Computed values

Al1 As1 Ga1 Sb1 in P3m1, -0.8% [0001] uniaxial strain by GGA-PBE => average strain perpendicular to the loading direction 0.141 %
Al4 Co1 Ni1 Ru2 in R-3m, +2.4% [0001] uniaxial strain by GGA-PBE => average strain perpendicular to the loading direction -0.555 %
Li3PS4 in I-42m, +2% uniaxial strain along [110] by GGA-PBEsol => average strain perpendicular to the loading direction -0.800 %
Co1 Ir2 Ru3 in P-3m1, -1.5% [0001] uniaxial strain by GGA-PBEsol => average strain perpendicular to the loading direction 0.276 %
B2 O7 Pb1 Sc2 in R32, -2% [0001] uniaxial strain by r²SCAN => average strain perpendicular to the loading direction 0.702 %
Hf2Ti3N5 in R-3m, +2.4% uniaxial strain along [0001] by GGA-PBEsol => average strain perpendicular to the loading direction -0.666 %
Co2 Rh1 in P-6m2, -1% [0001] uniaxial strain by GGA-PBE => average strain perpendicular to the loading direction 0.234 %
Co8 Nb1 Ta2 Ti1 in R3m, +0.8% [0001] uniaxial strain by GGA-PBEsol => average strain perpendicular to the loading direction -0.192 %
delafossite ScCuO2 in R-3m, +1.2% [0001] uniaxial strain by GGA-PBEsol => average strain perpendicular to the loading direction -0.436 %
Sc4AlN5 in R-3m, -1% uniaxial strain along [11-20] by GGA-PBE => average strain perpendicular to the loading direction 0.215 %
Co3PtNi3 in R3m, -1% uniaxial strain along [0001] by GGA-PBEsol => average strain perpendicular to the loading direction 0.226 %
Cd1 Cr1 S1 Te1 in P3m1, +0.5% [1-100] uniaxial strain by GGA-PBEsol => average strain perpendicular to the loading direction -0.177 %
TaVN2 in P-6, -0.75% uniaxial strain along [0001] by GGA-PBE => average strain perpendicular to the loading direction 0.133 %
C2 Ge1 Pb1 in P-4m2, +1% [110] uniaxial strain by GGA-PBEsol => average strain perpendicular to the loading direction -0.292 %
caesium nickel chloride (CsNiCl3) in P63/mmc, -1.2% [0001] uniaxial strain by r²SCAN => average strain perpendicular to the loading direction 0.216 %
Ga7 N4 P3 in R3m, +2% [0001] uniaxial strain by GGA-PBEsol => average strain perpendicular to the loading direction -0.475 %
Ba2 O6 Ti1 Zr1 in P4/mmm, +1.2% [110] uniaxial strain by GGA-PBE => average strain perpendicular to the loading direction -0.278 %
Ba1 O6 Ru2 Sr1 in P4/mmm, +2% [110] uniaxial strain by GGA-PBE => average strain perpendicular to the loading direction -0.534 %
NiAs-type molybdenum mononitride in P63/mmc, +1.5% [1-100] uniaxial strain by GGA-PBEsol => average strain perpendicular to the loading direction -0.369 %
CdSc2Te4 in I-4, -3% uniaxial strain along [001] by r²SCAN => average strain perpendicular to the loading direction 1.204 %
ordered Cd0.5Hg0.5S in P3m1, -2% [0001] uniaxial strain by GGA-PBEsol => average strain perpendicular to the loading direction 0.648 %
Cu1 Mn1 O2 in C2/m, +1.5% [010] uniaxial strain by GGA-PBEsol (remark: doubtful) => average strain perpendicular to the loading direction -0.483 %
hexagonal strontium manganese trioxide in P63/mmc, +0.8% [1-100] uniaxial strain by GGA-PBEsol (remark: not the ground state) => average strain perpendicular to the loading direction -0.194 %
ordered EuS0.5Te0.5 in P4/mmm, +2% [001] uniaxial strain by GGA-PBE => average strain perpendicular to the loading direction -0.120 %
MnFeSe2 in P-3m1, -1.6% uniaxial strain along [0001] by GGA-PBE => average strain perpendicular to the loading direction 0.484 %
tetragonal CrB in I41/amd, -1.5% uniaxial strain along [100] by GGA-PBEsol (remark: doubtful) => average strain perpendicular to the loading direction 0.362 %
Al1 In1 Mg1 O4 in R3m, -1% [1-100] uniaxial strain by GGA-PBEsol => average strain perpendicular to the loading direction 0.337 %
Al2 Ga1 In1 O6 in P-3m1, +0.75% [0001] uniaxial strain by LDA => average strain perpendicular to the loading direction -0.188 %
Ca1 Cd1 Pb1 in P-62m, +2% [1-100] uniaxial strain by GGA-PBEsol => average strain perpendicular to the loading direction -0.585 %
2H-SiC in P63mc, -1.2% uniaxial strain along [1-100] by GGA-PBEsol => average strain perpendicular to the loading direction 0.180 %
HfZrN2 in P4/mmm, -1.5% uniaxial strain along [110] by GGA-PBE => average strain perpendicular to the loading direction 0.269 %
TiCrAlC in P3m1, +3% uniaxial strain along [0001] by GGA-PBEsol => average strain perpendicular to the loading direction -0.615 %